{"compound": "Hf1 N3 Nb1 Ti1", "space_group": "No. 107", "method": "SevenNet-0 (machine-learned potential)", "B0 [GPa]": 304}
{"compound": "RbKAlF5", "space_group": "Pmmm", "system": "+4.5% shear strain between [010] and [100]", "method": "DFT (PBEsol)", "total (electronic + ionic) dielectric constant": 6.0}
{"compound": "Cu1 Ta3 W2", "space_group": "No. 123", "method": "SOGGA", "DOS near EF (about ±0.2 eV) [states/eV per atom]": 0.923}
{"compound": "In2B2PSb3", "space_group": "P3m1", "method": "rMS-RPBEl", "DOS near EF (about ±0.2 eV) [states/eV per atom]": 0.173}
{"compound": "Cd1 Hg3 S5 Zn1", "space_group": "No. 160", "system": "pressurized to 0.5 GPa", "method": "r2SCAN meta-GGA", "cell length a [Å]": 4.081, "c [Å]": 50.65, "mass density [g/cm^3]": 6.409, "mean nearest-neighbor separation [Å]": 2.477, "shortest bond length from Cd to its first coordination sphere [Å]": 2.520, "longest Cd bond length in the first coordination shell [Å]": 2.523}
{"compound": "I2 Lu2 Pb1", "space_group": "No. 166", "method": "HSE06+D3(BJ)", "volume [A^3/atom]": 32.4}
{"compound": "Ag4 Cu4 Ge1", "space_group": "No. 139", "method": "vdW-DF-cx", "DOS near EF (about ±0.4 eV) [states/eV per atom]": 0.280, "enthalpy of mixing ΔH_mix from the I4/mmm end members Cu₈Ge and Ag₈Ge [meV/atom]": 104.1}
{"compound": "Mn2Co2HfZrSi4", "space_group": "C222", "method": "DFT (PBEsol)", "polycrystalline transverse sound velocity [km/s]": 3.380, "Debye temperature ΘD from the average sound velocity [K]": 472.9}
{"compound": "C1 O1 Ta2", "space_group": "No. 156", "method": "DFT (PBEsol)", "volume [A^3/atom]": 13.4}
{"compound": "Pb1 Ru1", "space_group": "No. 221", "method": "r2SCAN-L", "volume [A^3/atom]": 18.6}
{"compound": "Pd2AgGa", "space_group": "I4/mmm", "method": "DFT (PBEsol)", "E_f [eV/atom]": -0.42}
{"compound": "At3 Ca5 P3 Sr1", "space_group": "No. 8", "system": "pressurized to 4.5 GPa", "method": "optPBE-vdW", "volume [A^3/atom]": 28.8}